| compound | symmetry | case | theory | remark | result |
|---|---|---|---|---|---|
| UAsS | P4/nmm | neutral As vacancy, 24-atom cell | DFT-r2SCAN | doubtful | net spin moment of the cell 21.7 μB |
| LiNbO3-type zinc metagermanate | R3c | substitutional Co on the Zn site, 1 in 8 | DFT-PBEsol | - | net spin moment of the cell 3.074 μB; largest spin moment on one atom 2.515 μB |
| diniobium pentoxide | C2/m | substitutional Ca on the Nb site, 1 in 8 | DFT-PBEsol | - | net spin moment of the cell 1 μB; largest spin moment on one atom 0.485 μB |
| CaLa<sub>2</sub>HfO<sub>6</sub> | R3 | substitutional Sb on the Hf site, 1 in 4 | r2SCAN+D3(BJ)-ATM | - | net spin moment of the cell 1 μB; largest spin moment on one atom 0.176 μB |
| KCu2NbSe4 | Pm | Ni substituting for Cu (site 2 of 2), 1 in 8 | r2SCAN+rVV10 | - | net spin moment of the cell 1 μB; largest spin moment on one atom 0.803 μB |
| YHBrI | P-6m2 | substitutional Hf on the Y site (site 2 of 2), 1 in 8 | PBE0-1/3 | doubtful | net spin moment of the cell 0.500 μB; largest spin moment on one atom 0.212 μB |
| YSc<sub>3</sub>In<sub>2</sub>N<sub>6</sub> | Amm2 | neutral missing N atom (next to 1 In and 5 Sc), 24-atom cell | DFT-r2SCAN | doubtful | net spin moment of the cell 0.292 μB; largest spin moment on one atom 0.051 μB |
| InAl<sub>5</sub>As<sub>6</sub> | P-4m2 | substitutional C on the As site (site 2 of 3), 1 in 12 | TASK | doubtful | net spin moment of the cell 0.159 μB; largest spin moment on one atom 0.038 μB |
| In2Ga4P3Sb3 | P3m1 | neutral P vacancy (next to 1 Ga and 3 In), 48-atom cell | DFT-HSE06 | doubtful | net spin moment of the cell 0.000 μB; largest spin moment on one atom 0.028 μB |
| 1T-vanadium(IV) sulfide | P-3m1 | substitutional Al on the vanadium site, 11.1% Al | HSE06+D3(BJ) | - | net spin moment of the cell 7.973 μB; largest spin moment on one atom 1.417 μB |
| tellurium(IV) iodide | P-1 | neutral missing I atom (site 3 of 4), 30-atom cell | optB88-vdW | - | net spin moment of the cell 1 μB; largest spin moment on one atom 0.392 μB |
| strontium metasilicate | Pm-3m | substitutional Lu on the Sr site, 1 in 8 | AM05 | doubtful | net spin moment of the cell 0.263 μB; largest spin moment on one atom 0.019 μB |
| 15R-SiC | R3m | Cr substituting for Si (site 5 of 5), 1 in 35 | DFT-r2SCAN | - | net spin moment of the cell 2 μB; largest spin moment on one atom 1.829 μB |
| ordered WS<sub>0.5</sub>Te<sub>1.5</sub> | P-3m1 | substitutional Nb on the W site (next to 6 Te), 25% Nb | LDA+SOC | doubtful | net spin moment of the cell 0.449 μB; largest spin moment on one atom 0.038 μB |
| Cd4Zn2S5Se | P3m1 | Sb substituting for Cd (site 1 of 4), 1 in 12 | DFT-PBEsol | doubtful: the moment doesn't fit the electron count, so bands are partly filled on this k-mesh | net spin moment of the cell 0.778 μB; largest spin moment on one atom 0.161 μB |
| CaLaPTe | R3m | neutral missing La atom, 28-atom cell | DFT-PBEsol | doubtful | net spin moment of the cell 0.462 μB |
| Y<sub>2</sub>LuScO<sub>6</sub> | P-6m2 | neutral Y self-interstitial, 30-atom cell | DFT-PBEsol | doubtful | net spin moment of the cell 0.370 μB; largest spin moment on one atom 0.054 μB |
| Ca3MnNiO6 | R-3c | Sn substituting for Mn, 1 in 4 | r2SCAN+rVV10 | not the ground state | net spin moment of the cell 17 μB; largest spin moment on one atom 2.572 μB |
| dibismuth tritelluride | - | neutral missing Bi atom (5-fold site) in a sheet, 30-atom cell | r2SCAN+D3(BJ) | - | net spin moment of the cell 1 μB; largest spin moment on one atom 0.314 μB |
| MnRh<sub>2</sub>In | Fm-3m | substitutional Pb on the In site, 1 in 8 | DFT-PBEsol | not the ground state; doubtful | net spin moment of the cell 34.59 μB |
| Ga8TeSe4S3 | P3m1 | Sn substituting for Ga (site 1 of 8), 1 in 24 | r2SCAN+D3(BJ) | doubtful | net spin moment of the cell 0.250 μB; largest spin moment on one atom 0.052 μB |
| Cd5ZnS4Se2 | Pmm2 | neutral Cd vacancy (next to 3 S and 1 Se), 24-atom cell | BEEF-vdW | doubtful: the moment doesn't fit the electron count, so bands are partly filled on this k-mesh | net spin moment of the cell 1.399 μB; largest spin moment on one atom 0.230 μB |
| Mg<sub>2</sub>CuInS<sub>4</sub> | I-42m | substitutional Mn on the Cu site, 1 in 4 | DFT-PBEsol | doubtful: the moment doesn't fit the electron count, so bands are partly filled on this k-mesh | net spin moment of the cell 4.269 μB; largest spin moment on one atom 3.781 μB |
| CsAgO | I4/mmm | substitutional Ni on the Ag site, 1 in 12 | DFT (LDA) | - | net spin moment of the cell 1 μB; largest spin moment on one atom 0.743 μB |
| O1-NiO2 | P-3m1 | Na substituting for Ni, 1 in 9 | r2SCAN+D3(BJ) | - | net spin moment of the cell 3 μB; largest spin moment on one atom 0.426 μB |
| MgBe<sub>2</sub>N<sub>2</sub> | P-3m1 | neutral missing Mg atom, 45-atom cell | DFT-PBEsol | doubtful: the moment doesn't fit the electron count, so bands are partly filled on this k-mesh | net spin moment of the cell 0.591 μB; largest spin moment on one atom 0.029 μB |
| Cu2ZnGeTe4 | I-4 | Nb substituting for Ge, 1 in 4 | rMS-RPBEl | - | net spin moment of the cell 0.991 μB; largest spin moment on one atom 0.891 μB |
| Y<sub>6</sub>MoO<sub>12</sub> | R-3 | substitutional Hf on the Y site, 1 in 12 | WC | - | net spin moment of the cell 1 μB |
| Zn3GaAlN4 | Cc | neutral Zn-on-Ga antisite, 36-atom cell | r2SCAN+rVV10 | - | net spin moment of the cell 1 μB; largest spin moment on one atom 0.304 μB |
| BaCa2As2O8 | R-3 | neutral Ca vacancy, 26-atom cell | optB88-vdW | - | net spin moment of the cell 2 μB; largest spin moment on one atom 0.307 μB |
| Cs<sub>2</sub>TlTiCl<sub>6</sub> | Fm-3m | substitutional Zr on the Ti site, 1 in 4 | DFT-PBEsol | - | net spin moment of the cell 4 μB; largest spin moment on one atom 1.016 μB |
| Hf3Zr2Se6Te4 | P3m1 | V substituting for Zr (site 1 of 2), 1 in 6 | HSE06+D3(BJ) | doubtful: the k-mesh, or the interpolation on it, may be too coarse | net spin moment of the cell 1.461 μB |